Simulation summary

SnCO$_2$Cl (space group C2/m, no. 12) / DFT (PBEsol) / harmonic mean of the directional hole effective masses: 1.085 mₑ / G$_H$: 10.34 GPa / Young's modulus (Voigt–Reuss–Hill average): 24.76 GPa / Hill-averaged Poisson ratio: 0.197 / longitudinal sound velocity v$_l$ (polycrystalline): 2.663 km/s